Simulation summary

triclinic V5Mo2Al2 in No. 2 was studied in DFT (r2SCAN), where its average net Bader charge per V atom equals 0.37 e, its average net Bader charge per Mo atom equals -0.83 e and its average net Bader charge per Al atom equals -0.10 e.
CeTh2O6 in P-3m1 was studied in DFT (r2SCAN), where its m*_DOS (electrons) equals 22 m_e, its 300 K effective density of conduction-band states NC equals 2.6e+21 per cm³, its energy offset of the second conduction band from the first equals 0.00 eV, its effective mass (holes) equals 1.5 m_e, its valence band DOS mass equals 7.2 m_e and its effective DOS Nv (T = 300 K) equals 4.8e+20 per cm³.
tetragonal Sc8Ag in No. 139 was studied in DFT (r2SCAN), where its NN Sc–Ag separation equals 3.03 Å and its nearest-neighbour Sc–Sc distance equals 3.10 Å.
trigonal LaInGa in No. 156 was studied in DFT (r2SCAN) (remark: metallic, and in good metals electrons carry most of the heat), where its Pugh ratio (K/G) equals 1.37, its speed of sound (longitudinal) equals 4.24 km s⁻¹, its transverse sound velocity equals 2.58 km s⁻¹, its vm equals 2.85 km s⁻¹, its Debye temperature equals 283 K and its κL,min equals 0.58 W/(m K).
Within DFT (r2SCAN), hexagonal Mg2Ag3Ge in No. 194 is found to have an interband ε2 at 0.5 eV of 36, an interband ε2 at 0.75 eV of 34, an interband ε2 at 1 eV of 32, an interband ε2 at 1.25 eV of 38, an interband ε2 at 1.5 eV of 44 and an interband ε2 at 2 eV of 25.
Within r2SCAN shifted to the HSE06 gap, monoclinic GdTa3O9 in No. 11 is found to have a static refractive index n(0) of 2.13, an ε_inf of 4.55, an index of refraction n for 589 nm light of 2.19, a birefringence in the long-wavelength limit of 0.083, a birefringence at a wavelength of 589 nm of 0.096 and an Abbe number of 30.
2H-PbI2 in No. 164 was studied in r2SCAN + spin-orbit coupling, where its r²SCAN bandgap including SOC equals 1.75 eV. Measurements on PbI2 (P-3m1) find a band gap of 2.3 eV.
Within DFT (r2SCAN), monoclinic La3Co4Ni2 in No. 12 is found to have a logarithmic volume derivative of the magnetic moment of 1.01 and a modulus of hydrostatic compression of 84.1 GPa.
TlSnBr2F in P21/m was studied in r2SCAN+rVV10 shifted to the HSE06 gap, where its static refractive index n(0) equals 2.25, its ε_inf equals 5.08, its index of refraction n for 589 nm light equals 2.38, its birefringence in the long-wavelength limit equals 0.306, its birefringence at a wavelength of 589 nm equals 0.387 and its Abbe number equals 13.
tetragonal Mn3Rh4Sb in No. 139 was studied in r2SCAN + spin-orbit coupling, where its MCA constant equals 0.16 MJ/m³, its MCA energy equals 0.040 meV per magnetic atom, its anisotropy field equals 0.29 T, its magnetic hardness parameter equals 0.32, its theoretical maximum energy product equals 256 kJ/m³ and its μ₀M_spin equals 1.40 T.
Within DFT (r2SCAN), orthorhombic Ti11Pt4Zn9 in No. 65 is found to have an electronic DOS at the Fermi energy of 0.45 per eV per atom.
monoclinic Li2Mn(AsO4)(CO3) in No. 11 was studied in r2SCAN+U, where its effective hole mass parallel to b equals 3.7 m_e and its hole effective mass along a equals 24 m_e.
Cs2NaGdCl6 double perovskite was studied in r2SCAN+rVV10, where its depth of the other spin channel's band edge below the valence band maximum equals 0.00 eV and its conduction band edge splitting ΔEc between spin channels equals 0.98 eV.
Within DFT (r2SCAN), rhombohedral TlYBi2O6 in No. 146 is found to have a m*_DOS (electrons) of 5.0 m_e, a 300 K effective density of conduction-band states NC of 2.8e+20 per cm³, an energy offset of the second conduction band from the first of 1.21 eV, an effective mass (holes) of 5.4 m_e, a valence band DOS mass of 5.5 m_e and an effective DOS Nv (T = 300 K) of 3.2e+20 per cm³.
monoclinic Sc5GeSe5 in No. 12 was studied in DFT (r2SCAN), where its second-order elastic constant C11 equals 139 GPa, its second-order elastic constant C12 equals 27.9 GPa, its second-order elastic constant C13 equals 40.4 GPa, its second-order elastic constant C22 equals 181 GPa, its second-order elastic constant C23 equals 28.2 GPa and its second-order elastic constant C33 equals 146 GPa.
hexagonal ThZn2 in No. 191 was studied in DFT (r2SCAN), where its average net Bader charge per Th atom equals 1.41 e and its average net Bader charge per Zn atom equals -0.71 e.